scandium monogermanide/aluminum phosphide (110) contact / r2SCAN / interface energy: -0.38 J/m²
amorphous Ba0.8Zr0.2O1.2 on monolayer WSe2 / dielectric-dependent PBE0 (remark: a learned potential made the glass; this method failed its lab check) / computed insulator gap: 4.205 eV